Calculated properties

Formula  System  Method  Remark  Result
α-Al2O3(0001) bearing 15.3 bridging OH per nm² (hydroxylated)  reaction O-H* + Sn(iPr)(NMe2)3 → O-Sn(iPr)(NMe2)2* + HNMe2 (first ligand exchange), 1.37 nm² supercell  RPBE//r²SCAN+rVV10  not checked against measurements; includes a rearrangement after desorption  gaseous product desorption energy -1.46 eV
α-cristobalite SiO2(101) with 4.9 ≡Si-OH per nm² (one OH per surface Si bearing it)  etch step (*NH)3SiF + HF(g) + HF(g) → (*NH)2SiF2 + *NH2 + HF(g) (HF breaking the Si-N back bond, with a second HF as the proton's relay; NH in place of three of the site's O neighbours), 1.63 nm² surface cell  ωB97M-V//r²SCAN+rVV10  not checked against measurements; a better way to the gas may need less  E_des of the gaseous product 0.47 eV
hydrogen-terminated silicon (110) with one Si-H bond per top-layer atom  etch step (*Si)(*SiH)2SiH + Br(g) → (*Si)(*SiH)2Si• + HBr(g) (Br• taking H), 1.25 nm² surface cell  RPBE//r²SCAN+rVV10  not checked against measurements  desorption energy of the gas-phase product 0.04 eV